Task: estimate the DFT-HSE06 result for a Ti-on-Ta substitution (Ti<sub>Ta</sub>) in orthorhombic Ta<sub>2</sub>Ru<sub>5</sub>As in Pbam (1 of 8 replaced).
Answer: near-Fermi-level density of states (DOS, window half-width ≈ 0.4 eV) 0.255 states/eV per atom

Task: estimate the DFT-r2SCAN result for Hf3TaMn2Au18 in I4mm.
Answer: near-Fermi-level density of states (DOS, window half-width ≈ 0.4 eV) 0.726 states/eV per atom, spin polarization near E<sub>F</sub> -6.75 %, highest spin moment of any atom 4.580 μ_B and ΔH<sub>mix</sub> relative to Hf<sub>2</sub>MnAu<sub>9</sub> (P4/mmm) and Ta<sub>2</sub>MnAu<sub>9</sub> (P4/mmm) -0.534 meV atom⁻¹

Q: What does DFT-r2SCAN give for a neutral Ti-on-Al antisite (Ti<sub>Al</sub>) (site 2 of 2) in tetragonal Sc<sub>12</sub>TiAl<sub>3</sub> in P4/mmm (supercell size: 32 atoms)?
A: The near-Fermi-level density of states (DOS, window half-width ≈ 0.4 eV) is 1.308 states/eV per atom.

Task: estimate the BLYP result for C15 RbBi<sub>2</sub> (remark: doubtful: the k-mesh, or the interpolation on it, may be too coarse).
Answer: near-Fermi-level density of states (DOS, window half-width ≈ 0.4 eV) 0.318 states/eV per atom

Task: estimate the DFT-r2SCAN result for Si substituting for Ge (next to 3 Ge, 2 Ni, 2 Pd and 2 Zr) in Zr2PdNiGe4 in Pm (1 in 16).
Answer: near-Fermi-level density of states (DOS, window half-width ≈ 0.4 eV) 0.365 states/eV per atom

Q: What does r2SCAN+rVV10 give for Fe8Co7Ni in Fmmm?
A: The near-Fermi-level density of states (DOS, window half-width ≈ 0.4 eV) is 0.579 states/eV per atom, the spin polarization near E<sub>F</sub> is -54.26 % and the highest spin moment of any atom is 3.108 μ_B.

Task: estimate the DFT-PBEsol result for a Sr-on-Ba substitution (Sr<sub>Ba</sub>) in orthorhombic BaPtPdAl<sub>2</sub> in Cmme (1 of 6 replaced).
Answer: near-Fermi-level density of states (DOS, window half-width ≈ 0.4 eV) 0.576 states/eV per atom

Q: What does v2-sregTM give for tetragonal LaZnAl in P4/nmm?
A: The near-Fermi-level density of states (DOS, window half-width ≈ 0.4 eV) is 0.785 states/eV per atom.